DFT results

GGA-PBE predicts that NiCrTe2 (space group P-3m1, No. 164) (-3% uniaxial strain along [11-20]) has a density of electronic states g(E) within roughly 0.2 eV on either side of the Fermi level of 0.601 states/eV per atom, an average vF of 3.973 10⁵ m/s, a spin polarisation of the electronic states near the Fermi level of 36.39 %, a maximum atom-resolved spin moment of 2.627 μB, a strain-induced change in total energy of 3.580 meV/atom and a tension-positive uniaxial stress of -2.078 GPa.